Compound & System & Method & Remark & Result \\
\hline
clean cation-polar (A) GaAs(111)-2×2 surface & neutral Zn atom on Ga's site, in-plane supercell area 1.66 nm² & rev-vdW-DF2//r²SCAN+rVV10 & r2SCAN+rVV10 missed its lab check; a carrier lies partly on the slab's underside & segregation energy from the fifth atomic layer to the top atomic layer (negative if favourable) -0.17 eV; fifth-to-third atomic layer segregation energy ΔE$_{seg}$ (negative when energetically favored) -0.06 eV \\
H-covered 4H-SiC(000-1) & neutral O atom on C's site, 0.98 nm² cell & r²SCAN+rVV10 & this method missed its lab check; includes a rearrangement of the surface; other bonds change too & segregation energy from the fifth atomic layer to the top atomic layer (negative if favourable) -1.95 eV \\
clean cation-polar (A) GaAs(111)-2×2 surface & neutral Al atom on Ga's site, in-plane supercell area 1.66 nm² & rev-vdW-DF2//r²SCAN+rVV10 & r2SCAN+rVV10 missed its lab check & segregation energy from the fifth atomic layer to the top atomic layer (negative if favourable) 0.28 eV; fifth-to-third atomic layer segregation energy ΔE$_{seg}$ (negative when energetically favored) 0.00 eV \\
H-covered 4H-SiC(0001) & neutral Al atom on Si's site, 0.98 nm² cell & r²SCAN+rVV10 & this method missed its lab check & segregation energy from the fifth atomic layer to the top atomic layer (negative if favourable) 0.40 eV; fifth-to-third atomic layer segregation energy ΔE$_{seg}$ (negative when energetically favored) 0.02 eV; segregation energy from the fifth atomic layer to the top atomic layer, with that site's H gone to the gas as ½ H2 (negative if favourable) -0.62 eV \\
SiC (4H polytype, (0001) face, H-covered) & neutral N atom on Si's site, A$_{cell}$ = 0.98 nm² & r²SCAN+rVV10 & this method missed its lab check; includes a rearrangement of the surface; the dopant has lost some of that site's bonds & segregation energy from the fifth atomic layer to the top atomic layer (negative if favourable) -2.03 eV; segregation energy from the fifth atomic layer to the third atomic layer (negative if favourable) -0.28 eV \\
clean GaAs(111)A-2×2 & neutral In atom on Ga's site, 1.66 nm² cell & r²SCAN+rVV10 & this method missed its lab check & segregation energy from the fifth atomic layer to the top atomic layer (negative if favourable) -0.14 eV; fifth-to-third atomic layer segregation energy ΔE$_{seg}$ (negative when energetically favored) -0.11 eV \\
H-covered 4H-SiC(11-20) & neutral Sn atom on Si's site, 1.07 nm² cell & rev-vdW-DF2//r²SCAN+rVV10 & r2SCAN+rVV10 missed its lab check & segregation energy from the fifth atomic layer to the top atomic layer (negative if favourable) -0.80 eV; segregation energy from the fifth atomic layer to the second atomic layer (negative if favourable) -0.22 eV; segregation energy from the fifth atomic layer to the third atomic layer (negative if favourable) -0.06 eV; segregation energy from the fifth atomic layer to the fourth atomic layer (negative if favourable) -0.01 eV \\
SiC (4H polytype, (11$\bar{2}$0) face, H-covered) & neutral Ge atom on Si's site, A$_{cell}$ = 1.07 nm² & rev-vdW-DF2//r²SCAN+rVV10 & r2SCAN+rVV10 missed its lab check & segregation energy from the fifth atomic layer to the top atomic layer (negative if favourable) -0.26 eV; segregation energy from the fifth atomic layer to the second atomic layer (negative if favourable) -0.03 eV; segregation energy from the fifth atomic layer to the third atomic layer (negative if favourable) -0.01 eV; segregation energy from the fifth atomic layer to the fourth atomic layer (negative if favourable) 0.00 eV \\